Calculated properties

reaction Ru(Me-amd)* → Ru* + Me-amd* on Ru(10-11), Me-amd: N,N'-dimethylacetamidinate by optB88-vdW//rev-vdW-DF2 (remark: the same calculation in rev-vdW-DF2 missed its lab check) => activation barrier from the adsorbed reactant 0.33 eV
the reaction HF* → F* + H* on Mo(110) precovered with 11.6 C per nm², 1.12 nm² cell by RPBE//rev-vdW-DF2 (remark: the surface itself rearranges; the layer rearranges into a lower form than its reference; an adsorbed state may be short-lived; the layer has a lower arrangement that the search missed; counts from the reactant's rearranged layer; the search may have missed a lower arrangement of the layer; may include a further rebuilding of the surface) => activation barrier from the adsorbed reactant 0.56 eV
the reaction Al(CH3)3F* → Al(CH3)2F* + CH3* on Rh(111) by rev-vdW-DF2 (remark: this method missed its lab check; a bond is so stretched that an adsorbate may be little more than its pieces; a pose with a barely broken bond is lower; the path may not begin at the reactant's pose; DFT didn't follow the whole path) => activation barrier from the adsorbed reactant 0.13 eV